| Formula | Symmetry | System | measured | Method | Result |
|---|---|---|---|---|---|
| wurtzite BeO | - | applied [0001]–[1-100] shear of +5.4% | unstrained BeO (P63mc): band gap 10.6 eV | r²SCANh | calculated E_gap 9.28 eV |
| Mo5PtAl2 | P-4m2, No. 115 | - | - | vdW-DF2 | calculated E_gap 0.00 eV |
| YNiMnZn | R3m, No. 160 | - | - | GGA-PBEsol | B0 86 GPa |
| ZrAl2Si | Cmcm, No. 63 | - | - | AM05 | mean density of states in a window of roughly ±0.2 eV centred on EF 0.286 states/eV per atom |
| K3RbCdAs2 | R3m, No. 160 | - | - | GGA-PBEsol | average volume per atom 38.5 Å³ per atom |
| CaICl | C2/m, No. 12 | - | - | r²SCAN+rVV10 | calculated E_gap 4.45 eV |
| Ga3Al3P2Sb4 | P3m1, No. 156 | [11-20] axis strained by +1.5%, remaining dimensions unchanged | - | PET-OMat-S (machine-learned potential) | strain-induced change in total energy 1.641 meV per atom; σ (uniaxial, tension positive) 1.323 GPa |
| HfTiMoCu | F-43m, No. 216 | - | - | AM05 | formation enthalpy -0.08 eV/atom |
| NaBaAgSnTe4 | I-4, No. 82 | - | - | DFT-LDA | calculated E_gap 0.66 eV |
| C2ClNO | P-1 | at 6 GPa | - | r²SCAN+D3(BJ) | d_max from Cl to its first coordination shell 1.712 Å; ΔV/V0 -24.88 % |
| NiSbO2 | C2221, No. 20 | uniaxial strain ε = +1% along [100] | - | GGA-PBEsol | mean density of states in a window of roughly ±0.2 eV centred on EF 0.192 states/eV per atom; spin polarization P close to the Fermi level -72.35 %; max. atomic spin moment ms 0.924 μB; strain-induced change in total energy 0.370 meV per atom; σ (uniaxial, tension positive) 0.897 GPa |
| Pd5GaP | P4/mmm | - | - | HSE06 hybrid DFT | formation enthalpy -0.76 eV/atom |
| rock-salt ZnO | Fm-3m | +1.5% uniaxial strain along [001], other dimensions held | unstrained ZnO (wurtzite, P63mc): band gap 3.37 eV (bulk) | HSE06 hybrid DFT | calculated Eg^dir 3.679 eV |
| Cu2InAlS4 | I-42m, No. 121 | - | - | AM05 | average volume per atom 19.4 Å³ per atom |
| HgGeSe | Pmn21, No. 31 | - | - | GGA-PBEsol | cell length a 3.791 Å; length of lattice vector b 7.096 Å; c 5.541 Å; D_calc 7.846 g cm⁻³; mean nearest-neighbour distance 2.723 Å; average distance from Ge to its 3 nearest neighbors 2.598 Å |
| TiWRuC | P-6m2, No. 187 | - | - | DFT-LDA | mean density of states in a window of roughly ±0.2 eV centred on EF 0.527 states/eV per atom |